First-principles data

r2SCAN+rVV10 gives K2BaSiTe4 (I-42m) a net moment of 0.00 μB/atom.

r2SCAN+rVV10 gives Y4HgTe3 (Pm-3m) a net moment of 0.00 μB/atom.

r2SCAN+rVV10 predicts that Ba2Mo3As3 (P-6m2) has a net moment of 0.00 μB/atom.

r2SCAN+rVV10 gives AlPS4 (I-4) a net moment of 0.00 μB/atom.